Relaxed structures from a DFT study of interstitial H in amorphous In-Ga-Mg oxide (In:Ga:Mg = 1:1:1)

They can include metastable forms and reference structures, such as a clean host or a free molecule. Learned potentials proposed many of the starting structures, and made any amorphous part.

A periodic cell (Ga22HIn22Mg22O88, charge +1), relaxed in r2SCAN:
155
Lattice="12.3626 0 0 0 12.3626 0 0 0 12.3626" pbc="T T T"
O 4.915 3.378 0.379
Mg 2.74 2.936 0.453
Ga 5.053 5.217 0.653
O 6.698 6.052 0.699
In 3.181 9.246 0.725
Ga 0.089 8.238 0.911
Ga 10.709 5.389 1
O 9.058 4.448 1.063
Mg 4.282 12.099 1.135
O 5.977 0.701 1.199
O 0.133 6.423 1.165
O 5.028 8.393 1.231
O 10.809 9.039 1.178
In 6.798 9.683 1.231
Mg 10.943 11.059 1.294
O 0.556 11.599 1.411
Mg 12.246 2.875 1.599
O 8.283 8.204 1.635
O 8.357 11.112 1.593
O 3.489 1.459 1.705
In 8.039 0.875 1.94
O 9.973 1.87 1.895
Ga 5.259 2.295 1.945
Mg 1.922 5.511 1.914
O 1.739 3.608 1.97
O 3.954 5.934 1.977
O 1.554 8.961 1.983
Mg 7.889 6.222 2.256
O 7.104 2.643 2.544
O 9.954 6.449 2.646
O 3.541 10.919 2.597
O 11.4 4.404 2.676
Ga 9.892 8.282 2.672
Ga 1.643 10.839 2.663
Ga 4.828 7.375 2.836
Mg 9.38 3.675 2.869
O 10.643 11.259 3.204
O 0.133 1.861 3.322
In 2.257 2.1 3.327
O 6.363 10.053 3.335
Ga 8.753 10.893 3.378
Ga 11.688 6.176 3.467
O 4.761 3.158 3.552
O 6.469 7.121 3.636
O 1.259 6.225 3.691
O 11.659 8.12 3.704
In 10.68 0.93 3.824
O 7.933 4.801 3.839
Mg 1.388 8.213 3.821
O 3.593 8.198 3.911
Ga 4.9 10.97 3.949
O 8.487 0.221 4.033
O 9.12 9.256 4.109
Ga 6.596 3.363 4.192
O 0.827 10.512 4.245
Mg 12.062 3.529 4.391
O 5.52 0.25 4.527
Mg 11.205 9.883 4.527
O 10.113 2.858 4.65
Mg 7.235 8.832 4.731
O 2.391 0.527 4.759
O 1.953 3.502 4.937
Mg 3.934 4.344 4.923
Ga 7.152 5.977 5.053
O 11.601 5.348 5.216
O 5.846 4.748 5.429
Ga 0.938 11.954 5.46
Mg 7.282 0.283 5.604
O 4.16 10.509 5.631
O 11.631 0.383 5.699
O 7.304 2.397 5.664
Ga 3.435 8.774 5.653
In 1.302 5.952 5.827
O 1.674 8.265 5.791
In 4.125 0.782 5.944
Ga 8.982 3.118 6.069
O 7.569 7.396 6.072
O 7.206 10.345 6.111
O 3.325 5.735 6.243
O 4.175 2.936 6.426
O 10.855 9.867 6.444
Ga 2.28 2.981 6.725
O 8.636 4.826 6.802
In 10.52 5.979 6.855
O 1.252 10.983 6.976
O 4.398 8.355 7.162
In 0.244 8.998 7.184
O 8.516 0.054 7.253
O 0.983 4.132 7.277
In 5.521 10.292 7.338
In 5.807 3.908 7.378
O 0.14 6.829 7.415
In 9.027 10.255 7.381
O 2.582 1.303 7.518
O 5.483 0.268 7.557
In 10.592 0.498 7.562
O 9.985 2.568 7.575
Ga 4.079 6.611 7.693
O 9.817 7.481 8.014
O 5.74 5.906 8.127
In 7.675 7.047 8.123
Mg 11.851 3.212 8.217
O 12.316 1.301 8.516
Mg 7.17 0.75 8.641
O 7.069 2.828 8.601
O 10.827 4.863 8.74
Mg 0.826 5.485 8.728
O 7.867 9.131 8.718
In 1.436 12.11 8.654
In 4.195 1.321 9.035
In 8.864 3.919 9.024
O 2.737 6.36 9.048
O 0.77 9.389 9.135
O 10.323 11.341 9.054
O 4.348 3.413 9.38
O 5.412 10.172 9.36
O 3.19 12.065 9.709
O 8.327 5.924 9.777
H 9.464 8.97 9.756
O 0.661 3.655 9.896
In 10.457 6.656 9.93
Ga 7.042 9.967 10.158
O 7.727 11.741 10.186
Mg 3.463 4.978 10.3
In 1.799 7.953 10.266
O 0.257 6.39 10.43
In 11.673 10.249 10.45
O 5.778 1.251 10.474
O 10.104 8.748 10.463
O 10.211 1.74 10.635
In 12.265 1.806 10.641
O 0.537 12.015 10.633
In 6.029 3.36 10.707
Mg 4.095 10.643 10.69
Ga 9.444 0.017 10.833
O 8.041 3.625 11.033
O 5.028 5.655 11.186
O 3.631 8.6 11.156
Ga 0.573 4.781 11.403
O 7.244 8.757 11.536
Mg 5.624 7.51 11.745
Ga 6.602 0.191 11.753
Mg 8.191 5.423 11.845
O 0.705 9.025 11.753
O 10.464 11.273 11.834
O 2.333 4.755 11.924
O 9.927 6.51 11.992
O 5.656 10.958 12.126
O 8.257 0.945 12.158
O 1.206 1.688 12.287
Mg 9.358 2.712 12.293
O 11.58 3.946 12.334
Mg 9.229 8.386 12.255
O 2.977 11.221 12.318
Ga 1.421 12.192 12.255

A periodic cell (Ga22HIn22Mg22O88, charge +1), relaxed in HSE06:
155
Lattice="12.3626 0 0 0 12.3626 0 0 0 12.3626" pbc="T T T"
O 11.58 3.964 0
Mg 2.722 2.933 0.45
O 4.918 3.393 0.38
Ga 5.045 5.234 0.642
O 6.697 6.056 0.687
In 3.169 9.233 0.664
Ga 0.096 8.235 0.905
Ga 10.704 5.408 1.001
O 9.051 4.47 1.078
O 5.939 0.713 1.229
O 0.129 6.427 1.182
O 5.008 8.402 1.211
O 10.812 9.034 1.153
In 6.784 9.685 1.238
Mg 4.257 12.108 1.169
Mg 11.02 11.034 1.26
O 0.591 11.591 1.382
Mg 12.241 2.921 1.626
O 8.278 8.212 1.612
O 8.294 11.15 1.591
O 3.47 1.481 1.726
O 9.929 1.889 1.933
Mg 1.923 5.509 1.928
In 7.996 0.9 2.006
Ga 5.229 2.319 1.959
O 1.733 3.611 1.968
O 3.947 5.948 1.964
O 1.582 8.958 1.961
Mg 7.885 6.217 2.242
O 7.062 2.658 2.554
O 9.951 6.454 2.639
Ga 9.891 8.28 2.639
Ga 1.666 10.828 2.642
O 3.542 10.948 2.625
O 11.393 4.421 2.693
Ga 4.814 7.392 2.823
Mg 9.393 3.706 2.896
O 10.662 11.275 3.151
O 0.126 1.882 3.325
In 2.244 2.115 3.34
O 6.328 10.022 3.332
Ga 8.794 10.901 3.335
Ga 11.698 6.193 3.458
O 4.75 3.162 3.581
O 6.455 7.114 3.617
O 11.686 8.129 3.631
O 1.266 6.22 3.699
In 10.682 0.941 3.819
O 7.92 4.806 3.846
Mg 1.418 8.199 3.803
O 3.593 8.193 3.924
O 8.508 0.202 4.042
Ga 4.901 10.965 3.967
O 9.123 9.264 4.057
Ga 6.592 3.361 4.214
O 0.842 10.537 4.221
Mg 12.053 3.548 4.403
Mg 11.246 9.881 4.463
O 5.53 0.233 4.562
O 10.127 2.863 4.673
Mg 7.25 8.839 4.718
O 2.391 0.572 4.804
O 1.956 3.506 4.947
Mg 3.933 4.34 4.956
Ga 7.117 5.986 5.033
O 11.602 5.376 5.212
O 5.851 4.735 5.457
Ga 0.943 11.955 5.456
Mg 7.306 0.262 5.614
O 7.33 2.378 5.647
O 4.173 10.495 5.647
O 11.616 0.349 5.679
Ga 3.431 8.773 5.664
In 1.301 5.962 5.828
O 1.667 8.275 5.779
In 4.144 0.808 5.956
Ga 8.988 3.103 6.088
O 7.552 7.388 6.062
O 7.228 10.325 6.117
O 3.313 5.742 6.255
O 10.852 9.726 6.336
O 4.168 2.947 6.458
Ga 2.267 2.973 6.731
O 8.666 4.809 6.824
In 10.537 5.968 6.865
O 1.235 10.995 6.98
O 4.384 8.361 7.179
In 0.231 9.001 7.166
O 8.523 0.03 7.267
O 0.964 4.114 7.28
In 5.545 10.287 7.328
In 5.78 3.926 7.417
O 0.15 6.816 7.41
In 9.086 10.21 7.351
O 2.59 1.316 7.543
O 5.478 0.286 7.57
In 10.594 0.473 7.552
O 9.972 2.541 7.604
Ga 4.069 6.618 7.705
O 9.814 7.454 8.015
O 5.732 5.918 8.127
In 7.681 7.058 8.112
Mg 11.832 3.203 8.231
O 12.295 1.29 8.527
Mg 7.191 0.743 8.64
O 7.063 2.834 8.597
In 1.439 12.123 8.643
O 10.81 4.857 8.748
Mg 0.825 5.472 8.724
O 7.885 9.133 8.706
O 10.462 11.153 8.821
In 4.205 1.313 9.046
In 8.837 3.954 8.999
O 2.735 6.346 9.056
O 0.763 9.341 9.113
O 5.463 10.247 9.35
O 4.369 3.403 9.414
H 9.466 8.952 9.745
O 3.177 12.078 9.721
O 8.313 5.935 9.767
O 0.619 3.632 9.902
In 10.454 6.647 9.927
Ga 7.087 9.991 10.144
In 1.787 7.942 10.247
O 7.79 11.764 10.238
Mg 3.475 4.98 10.312
O 0.251 6.372 10.425
In 11.653 10.241 10.377
O 5.785 1.24 10.485
O 10.101 8.734 10.454
In 12.266 1.778 10.638
O 0.528 11.983 10.613
In 6.042 3.33 10.726
Mg 4.117 10.654 10.673
O 10.228 1.71 10.755
O 8.044 3.636 11.024
Ga 9.372 0.087 11.066
O 3.619 8.621 11.107
O 5.011 5.695 11.195
Ga 0.565 4.764 11.394
O 7.243 8.782 11.527
Mg 5.649 7.519 11.745
O 0.707 9.007 11.74
Ga 6.556 0.201 11.802
Mg 8.185 5.431 11.836
O 10.463 11.246 11.812
O 2.323 4.73 11.905
O 9.92 6.505 11.98
O 5.652 10.964 12.143
O 8.188 1.009 12.235
O 1.244 1.664 12.235
Mg 9.22 8.382 12.237
Ga 1.44 12.174 12.214
Mg 9.348 2.759 12.342
O 2.996 11.217 12.321

A periodic cell (Ga22HIn22Mg22O88, charge -1), relaxed in r2SCAN:
155
Lattice="12.3626 0 0 0 12.3626 0 0 0 12.3626" pbc="T T T"
Mg 2.736 2.967 0.443
O 4.886 3.411 0.367
Ga 5.083 5.265 0.618
O 6.736 6.037 0.692
In 3.322 9.338 0.84
Ga 0.142 8.258 0.928
Ga 10.714 5.436 0.984
O 9.078 4.482 1.062
O 10.863 9.07 1.148
In 6.885 9.696 1.122
O 5.947 0.719 1.247
O 0.142 6.431 1.157
O 5.146 8.376 1.193
Mg 10.88 11.078 1.341
Mg 4.266 12.089 1.276
O 0.523 11.592 1.432
O 8.361 8.225 1.534
Mg 12.267 2.902 1.586
O 8.465 11.156 1.57
O 3.455 1.476 1.699
O 9.939 1.883 1.916
Ga 5.224 2.334 1.916
Mg 1.963 5.54 1.885
In 7.999 0.887 2.011
O 1.749 3.64 1.977
O 3.997 5.959 1.962
O 1.596 8.919 1.978
Mg 7.922 6.256 2.241
O 7.084 2.698 2.502
O 9.98 6.468 2.622
Ga 9.92 8.305 2.61
O 3.5 10.814 2.562
O 11.41 4.413 2.682
Ga 1.646 10.819 2.666
Ga 4.955 7.367 2.801
Mg 9.415 3.706 2.87
O 6.576 10.101 3.21
O 0.114 1.867 3.307
In 2.246 2.114 3.326
O 10.607 11.241 3.265
Ga 11.718 6.191 3.441
Ga 8.671 10.864 3.4
O 4.725 3.213 3.495
O 6.593 7.142 3.63
O 1.287 6.223 3.681
O 11.705 8.119 3.651
In 10.666 0.913 3.824
O 7.979 4.828 3.816
Mg 1.445 8.209 3.815
O 3.72 8.149 3.907
O 8.441 0.223 4.055
Ga 6.572 3.458 4.11
O 9.157 9.214 4.101
O 0.807 10.489 4.248
Ga 5.409 10.939 4.341
Mg 12.068 3.538 4.385
O 5.51 0.388 4.538
Mg 11.188 9.827 4.563
O 10.122 2.847 4.653
Mg 7.305 8.774 4.742
O 2.325 0.553 4.754
O 1.892 3.518 4.931
Mg 3.904 4.368 4.881
Ga 7.27 5.954 5.145
O 11.589 5.379 5.206
O 5.821 4.814 5.308
Ga 0.895 11.947 5.438
Ga 3.566 8.767 5.624
O 11.574 0.332 5.708
Mg 7.27 0.384 5.678
O 7.256 2.525 5.655
O 6.788 10.506 5.709
O 4.122 10.556 5.686
In 1.282 5.946 5.82
O 1.807 8.229 5.765
In 4.036 0.673 5.974
Ga 8.986 3.159 6.049
O 3.285 5.696 6.234
O 7.421 7.425 6.184
O 4.143 2.908 6.348
O 11.032 9.575 6.472
O 8.612 4.916 6.611
Ga 2.274 3.001 6.716
In 10.483 6.053 6.827
O 1.329 11.04 6.958
In 5.882 3.761 7.167
O 4.473 8.295 7.16
In 0.518 9.027 7.185
O 8.423 0.275 7.285
O 0.973 4.151 7.288
O 0.122 6.868 7.402
In 5.673 10.221 7.411
In 10.456 0.49 7.543
O 2.52 1.333 7.528
O 5.455 0.362 7.563
O 9.955 2.672 7.588
Ga 4.089 6.535 7.673
O 9.607 7.463 7.996
O 5.648 5.639 8.058
In 9.716 9.569 8.094
Mg 11.822 3.25 8.215
In 7.341 7.127 8.3
O 7.669 9.434 8.372
O 12.21 1.327 8.524
O 7.04 2.878 8.625
Mg 7.141 0.769 8.7
O 10.81 4.954 8.698
Mg 0.8 5.526 8.723
In 1.34 12.142 8.665
O 10.643 11.254 8.91
In 8.837 3.963 9.045
O 2.736 6.367 9.045
In 4.156 1.296 9.053
O 0.937 9.444 9.155
O 5.446 10.414 9.416
O 4.191 3.326 9.53
H 6.071 7.716 9.502
O 3.108 12.069 9.702
O 8.335 5.915 9.776
O 0.602 3.684 9.906
In 10.435 6.735 9.921
Ga 7.123 10.028 10.061
O 7.816 11.792 10.242
Mg 3.434 4.972 10.305
In 1.867 7.97 10.31
O 10.209 8.809 10.276
O 0.27 6.429 10.425
O 5.8 1.248 10.462
In 11.748 10.227 10.528
In 5.987 3.399 10.649
O 10.184 1.762 10.735
In 12.236 1.827 10.654
Mg 4.065 10.703 10.719
O 0.515 12.062 10.687
Ga 9.38 0.107 11.069
O 8.003 3.639 11.05
O 5.023 5.654 11.155
O 3.672 8.66 11.211
Ga 0.552 4.83 11.403
Mg 5.612 7.592 11.465
O 7.359 8.878 11.468
Ga 6.538 0.218 11.797
Mg 8.197 5.455 11.834
O 0.749 9.033 11.763
O 2.307 4.803 11.94
O 10.458 11.277 11.851
O 9.93 6.551 11.975
Mg 9.329 8.488 12.117
O 8.178 1.019 12.242
O 5.635 10.983 12.189
O 1.153 1.736 12.332
Mg 9.302 2.765 12.346
O 11.576 3.987 12.343
O 2.984 11.301 12.328
Ga 1.416 12.234 12.307

A periodic cell (Ga22HIn22Mg22O88, charge -1), relaxed in HSE06:
155
Lattice="12.3626 0 0 0 12.3626 0 0 0 12.3626" pbc="T T T"
Mg 9.291 2.757 0.001
Mg 2.73 2.972 0.442
O 4.893 3.432 0.36
Ga 5.085 5.293 0.617
O 6.757 5.981 0.734
In 3.324 9.368 0.831
Ga 0.135 8.254 0.913
Ga 10.72 5.434 0.978
O 9.102 4.463 1.058
O 10.856 9.063 1.139
In 6.877 9.687 1.132
O 0.135 6.435 1.169
O 5.134 8.387 1.193
O 5.926 0.728 1.252
Mg 10.882 11.065 1.322
Mg 4.24 12.109 1.284
O 0.506 11.585 1.391
O 8.356 8.23 1.53
Mg 12.28 2.927 1.591
O 8.43 11.162 1.572
O 3.453 1.501 1.718
O 9.913 1.87 1.941
Ga 5.22 2.357 1.914
Mg 1.964 5.538 1.894
In 7.98 0.886 2.031
O 1.753 3.641 1.98
O 3.994 5.966 1.965
O 1.591 8.914 1.952
Mg 7.921 6.258 2.258
O 7.072 2.689 2.509
O 3.443 10.82 2.516
O 9.98 6.467 2.615
Ga 9.922 8.3 2.597
Ga 1.605 10.804 2.631
O 11.413 4.418 2.688
Ga 4.95 7.371 2.798
Mg 9.425 3.707 2.872
O 6.582 10.096 3.232
O 10.602 11.247 3.243
O 0.114 1.87 3.301
In 2.237 2.119 3.333
Ga 11.72 6.197 3.433
Ga 8.676 10.861 3.389
O 4.737 3.224 3.504
O 6.585 7.14 3.637
O 11.711 8.122 3.628
O 1.285 6.22 3.684
In 10.667 0.914 3.816
O 7.979 4.827 3.817
Mg 1.457 8.195 3.792
O 3.714 8.147 3.901
O 8.44 0.209 4.06
Ga 6.578 3.463 4.112
O 9.166 9.214 4.083
O 0.795 10.521 4.23
Mg 12.063 3.544 4.381
Ga 5.483 10.937 4.417
Mg 11.196 9.827 4.544
O 5.537 0.381 4.594
O 10.132 2.844 4.658
Mg 7.327 8.756 4.739
O 2.336 0.586 4.792
O 1.896 3.516 4.93
Mg 3.913 4.366 4.896
O 11.59 5.39 5.203
Ga 7.275 5.947 5.153
O 5.832 4.808 5.322
Ga 0.898 11.96 5.433
Ga 3.56 8.766 5.612
O 11.566 0.327 5.698
Mg 7.298 0.423 5.694
O 7.276 2.541 5.656
O 1.799 8.248 5.747
O 4.159 10.534 5.703
In 1.278 5.951 5.813
O 6.82 10.466 5.751
In 4.051 0.698 5.996
Ga 9.003 3.172 6.051
O 3.27 5.697 6.232
O 7.42 7.417 6.191
O 4.141 2.926 6.368
O 11.031 9.529 6.446
O 8.636 4.928 6.594
Ga 2.268 3.008 6.713
In 10.504 6.044 6.837
O 1.307 11.054 6.96
O 4.462 8.273 7.147
In 5.89 3.752 7.17
In 0.516 9.031 7.169
O 8.431 0.293 7.298
O 0.965 4.149 7.284
O 0.138 6.86 7.39
In 5.69 10.12 7.421
In 10.459 0.483 7.537
O 2.521 1.359 7.545
O 5.442 0.436 7.586
O 9.949 2.678 7.6
Ga 4.087 6.518 7.672
O 9.615 7.445 7.997
O 5.646 5.626 8.051
In 9.727 9.538 8.072
Mg 11.817 3.253 8.22
In 7.354 7.106 8.302
O 7.69 9.422 8.387
O 12.191 1.324 8.526
O 7.044 2.886 8.631
Mg 7.133 0.769 8.7
O 10.798 4.954 8.704
Mg 0.817 5.526 8.714
In 1.342 12.166 8.651
O 10.674 11.211 8.849
In 8.833 3.965 9.047
In 4.151 1.313 9.067
O 2.745 6.364 9.054
O 0.923 9.411 9.137
O 5.459 10.412 9.404
H 6.063 7.727 9.459
O 4.209 3.326 9.593
O 3.104 12.08 9.682
O 8.336 5.904 9.771
O 0.583 3.666 9.901
In 10.434 6.727 9.925
Ga 7.139 10.04 10.061
Mg 3.463 4.992 10.33
In 1.857 7.97 10.301
O 10.21 8.793 10.272
O 7.824 11.798 10.252
O 0.276 6.415 10.416
O 5.797 1.23 10.475
In 11.738 10.22 10.502
In 12.229 1.818 10.65
In 6.004 3.351 10.676
Mg 4.067 10.723 10.7
O 0.507 12.053 10.662
O 10.193 1.746 10.785
Ga 9.363 0.11 11.113
O 8.002 3.636 11.052
O 4.998 5.747 11.187
O 3.647 8.693 11.202
Ga 0.561 4.815 11.386
Mg 5.553 7.661 11.42
O 7.34 8.883 11.466
O 0.724 9.018 11.74
Ga 6.526 0.211 11.819
Mg 8.193 5.446 11.848
O 10.449 11.258 11.834
O 2.306 4.788 11.931
O 9.926 6.541 11.968
Mg 9.317 8.475 12.108
O 5.635 10.978 12.199
O 8.159 1.02 12.264
O 1.164 1.728 12.305
O 2.989 11.325 12.303
Ga 1.41 12.23 12.276
O 11.599 3.995 12.353

A periodic cell (Ga22HIn22Mg22O88, charge +1), relaxed in r2SCAN:
155
Lattice="12.3626 0 0 0 12.3626 0 0 0 12.3626" pbc="T T T"
O 11.555 3.95 0.023
O 4.935 3.382 0.395
Mg 2.735 2.88 0.461
Ga 5.035 5.228 0.642
In 3.067 9.122 0.564
O 6.668 6.087 0.699
Ga 0.178 8.185 1.005
O 9.015 4.467 1.123
Ga 10.691 5.382 1.087
O 10.9 9.012 1.111
O 0.138 6.368 1.248
O 4.974 8.419 1.183
In 6.789 9.686 1.192
Mg 11.01 11.017 1.244
Mg 4.259 12.062 1.203
O 5.94 0.702 1.262
O 0.59 11.538 1.383
O 8.322 8.243 1.51
O 8.317 11.157 1.586
O 3.473 1.457 1.733
Mg 12.185 2.883 1.663
O 9.954 1.897 1.928
In 7.999 0.894 2.017
Ga 5.231 2.307 1.971
O 1.7 3.581 1.958
Mg 1.919 5.48 1.993
O 3.923 5.96 1.95
O 1.622 8.938 2.08
Mg 7.889 6.236 2.237
O 7.082 2.661 2.592
Ga 9.9 8.289 2.57
O 11.368 4.408 2.743
O 9.932 6.463 2.686
Ga 1.687 10.806 2.67
O 3.548 10.981 2.7
Ga 4.807 7.418 2.789
Mg 9.341 3.682 2.929
O 10.649 11.262 3.145
In 2.234 2.091 3.346
O 6.356 10.049 3.296
O 0.112 1.862 3.354
Ga 8.768 10.894 3.352
Ga 11.692 6.195 3.498
O 4.728 3.192 3.558
O 6.471 7.143 3.557
O 11.72 8.12 3.622
In 10.667 0.924 3.839
O 1.274 6.198 3.758
O 7.902 4.822 3.876
Mg 1.459 8.181 3.876
O 3.628 8.157 3.978
O 9.135 9.232 4.026
Ga 4.933 10.982 3.98
O 8.512 0.215 4.061
Ga 6.559 3.39 4.225
O 0.836 10.541 4.256
Mg 12.048 3.536 4.45
Mg 11.254 9.864 4.431
O 5.537 0.27 4.553
O 10.097 2.867 4.697
Mg 7.248 8.847 4.665
O 2.378 0.57 4.826
Mg 3.885 4.349 4.935
O 1.892 3.503 4.955
Ga 7.054 6.023 5.006
O 11.578 5.396 5.264
O 5.795 4.769 5.448
Ga 0.923 11.969 5.473
Mg 7.289 0.286 5.632
O 11.618 0.401 5.711
O 7.288 2.459 5.714
Ga 3.493 8.769 5.707
O 4.255 10.482 5.686
In 1.274 5.96 5.889
O 1.721 8.259 5.851
In 4.126 0.756 5.982
O 7.283 10.402 5.993
Ga 8.974 3.175 6.106
O 7.429 7.423 6.057
O 3.296 5.723 6.264
O 10.909 9.787 6.312
O 4.128 2.927 6.401
Ga 2.244 2.955 6.734
O 8.682 4.905 6.858
In 10.517 6.059 6.911
O 1.284 11.015 6.997
O 4.433 8.327 7.233
In 0.285 9.072 7.178
O 8.49 0.083 7.274
O 0.957 4.128 7.309
In 9.065 10.19 7.286
In 5.762 3.84 7.376
In 5.684 10.202 7.353
O 0.086 6.876 7.483
O 5.492 0.367 7.571
In 10.544 0.512 7.551
O 2.557 1.306 7.574
O 9.969 2.623 7.63
Ga 4.076 6.574 7.699
O 9.615 7.771 7.74
In 7.521 7.074 8.117
O 5.718 5.848 8.158
Mg 11.823 3.213 8.258
O 7.526 9.202 8.485
O 12.257 1.284 8.552
O 7.078 2.866 8.633
H 9.912 8.137 8.616
Mg 7.175 0.762 8.674
O 10.404 11.144 8.746
In 1.406 12.117 8.695
O 10.84 4.962 8.769
Mg 0.802 5.465 8.767
In 8.829 4.018 9.009
O 2.731 6.3 9.034
In 4.192 1.295 9.067
O 0.807 9.367 9.168
O 4.367 3.399 9.348
O 5.434 10.496 9.354
O 8.409 6.044 9.735
O 0.578 3.618 9.929
O 3.085 12.165 9.876
Ga 7.048 10.027 10.106
In 10.591 6.539 10.181
In 1.892 7.918 10.205
O 7.784 11.782 10.23
Mg 3.482 4.931 10.282
O 10.246 8.559 10.275
In 11.513 10.196 10.267
O 5.787 1.28 10.502
O 0.349 6.326 10.512
In 12.254 1.745 10.666
In 6.044 3.387 10.707
Mg 4.111 10.689 10.708
O 0.425 11.899 10.653
O 10.216 1.677 10.788
O 8.073 3.707 11.027
O 3.786 8.595 11.006
Ga 9.339 0.07 11.099
O 5.048 5.63 11.16
O 7.239 8.785 11.445
Ga 0.61 4.702 11.464
Mg 5.594 7.546 11.681
Ga 6.536 0.228 11.815
O 10.318 11.09 11.794
O 2.379 4.653 11.896
Mg 8.165 5.478 11.882
O 1.096 8.815 11.911
O 9.893 6.509 12.114
Mg 9.287 8.485 12.09
O 5.658 10.981 12.148
O 8.169 1.041 12.244
O 1.256 1.609 12.232
Ga 1.443 12.113 12.201
Mg 9.345 2.777 12.351
O 2.997 11.16 12.358

A periodic cell (Ga22HIn22Mg22O88, charge +1), relaxed in HSE06:
155
Lattice="12.3626 0 0 0 12.3626 0 0 0 12.3626" pbc="T T T"
Mg 9.338 2.78 0.002
O 11.567 3.962 0.045
O 4.944 3.397 0.395
Mg 2.721 2.876 0.463
In 3.07 9.114 0.538
Ga 5.036 5.244 0.638
O 6.675 6.082 0.698
Ga 0.192 8.18 1.034
O 9.02 4.466 1.125
Ga 10.688 5.388 1.088
O 10.913 9.008 1.101
O 4.964 8.421 1.174
In 6.781 9.686 1.192
Mg 11.057 11.004 1.222
Mg 4.246 12.077 1.221
O 5.92 0.716 1.261
O 0.127 6.371 1.293
O 0.619 11.532 1.357
O 8.323 8.258 1.498
O 8.273 11.175 1.588
Mg 12.173 2.922 1.691
O 3.466 1.479 1.756
O 3.92 5.966 1.943
In 7.981 0.904 2.029
O 9.931 1.902 1.951
Ga 5.222 2.326 1.975
O 1.691 3.58 1.959
Mg 1.919 5.474 2.012
O 1.644 8.948 2.085
Mg 7.887 6.24 2.233
O 7.065 2.656 2.597
Ga 9.902 8.293 2.552
O 9.93 6.473 2.679
Ga 1.695 10.805 2.662
O 3.544 11.018 2.725
O 11.354 4.419 2.759
Ga 4.801 7.424 2.782
Mg 9.341 3.692 2.937
O 10.663 11.274 3.112
O 6.324 10.025 3.292
Ga 8.797 10.902 3.32
O 0.106 1.877 3.361
In 2.22 2.1 3.358
Ga 11.697 6.208 3.487
O 6.462 7.137 3.547
O 4.736 3.205 3.572
O 11.73 8.131 3.595
In 10.666 0.933 3.832
O 1.275 6.198 3.769
O 7.892 4.824 3.874
Mg 1.473 8.172 3.871
O 3.629 8.145 3.984
O 9.138 9.245 3.999
Ga 4.931 10.978 3.996
O 8.523 0.205 4.053
Ga 6.562 3.389 4.232
O 0.836 10.577 4.246
Mg 11.271 9.874 4.414
Mg 12.032 3.551 4.458
O 5.537 0.257 4.584
Mg 7.255 8.849 4.65
O 10.103 2.867 4.709
O 2.374 0.612 4.873
O 1.9 3.506 4.96
Mg 3.892 4.346 4.957
Ga 7.037 6.025 4.995
O 11.58 5.414 5.259
O 5.805 4.761 5.47
Ga 0.924 11.977 5.482
Mg 7.303 0.286 5.62
O 11.603 0.385 5.7
O 7.308 2.449 5.698
Ga 3.49 8.76 5.707
O 4.269 10.458 5.697
O 1.713 8.276 5.844
In 1.271 5.962 5.887
In 4.141 0.789 5.995
O 7.419 7.418 6.048
O 7.286 10.383 6
Ga 8.977 3.169 6.114
O 3.283 5.726 6.272
O 10.904 9.749 6.288
O 4.124 2.943 6.428
Ga 2.236 2.957 6.736
O 8.706 4.898 6.861
In 10.531 6.046 6.917
O 1.253 11.026 7.014
O 4.423 8.317 7.234
In 0.277 9.071 7.173
O 8.489 0.077 7.263
O 0.941 4.117 7.308
In 5.693 10.16 7.346
In 9.066 10.182 7.262
In 5.751 3.852 7.402
In 10.538 0.51 7.536
O 0.096 6.865 7.471
O 5.475 0.413 7.589
O 2.56 1.33 7.6
O 9.96 2.614 7.645
Ga 4.069 6.57 7.707
O 9.62 7.749 7.733
In 7.528 7.072 8.104
O 5.716 5.856 8.155
Mg 11.811 3.208 8.269
O 7.542 9.193 8.481
O 12.238 1.271 8.557
O 7.081 2.877 8.625
H 9.904 8.118 8.604
Mg 7.174 0.763 8.659
O 10.408 11.124 8.69
In 1.417 12.142 8.689
O 10.83 4.964 8.774
Mg 0.8 5.457 8.762
In 8.817 4.035 9
O 2.731 6.293 9.043
In 4.194 1.299 9.085
O 0.764 9.316 9.17
O 5.456 10.5 9.332
O 4.385 3.398 9.38
O 8.408 6.045 9.718
O 0.548 3.596 9.93
O 3.092 12.157 9.866
Ga 7.065 10.036 10.095
In 10.594 6.539 10.182
In 1.889 7.908 10.199
In 11.478 10.204 10.226
O 7.8 11.79 10.234
Mg 3.494 4.935 10.297
O 10.244 8.551 10.274
O 5.788 1.279 10.512
O 0.343 6.307 10.507
O 0.432 11.87 10.63
In 12.253 1.723 10.664
In 6.052 3.366 10.724
Mg 4.133 10.687 10.696
O 10.234 1.662 10.849
O 8.069 3.71 11.02
O 3.784 8.608 10.979
Ga 9.326 0.076 11.144
O 5.034 5.666 11.173
Ga 0.608 4.682 11.45
O 7.234 8.794 11.436
Mg 5.588 7.564 11.668
Ga 6.527 0.231 11.829
O 10.329 11.092 11.787
O 2.372 4.628 11.881
Mg 8.164 5.474 11.883
O 1.143 8.741 11.939
O 9.89 6.499 12.105
Mg 9.279 8.471 12.08
O 5.671 10.982 12.147
O 1.304 1.584 12.171
Ga 1.465 12.094 12.167
O 8.154 1.05 12.262
O 3.018 11.15 12.357
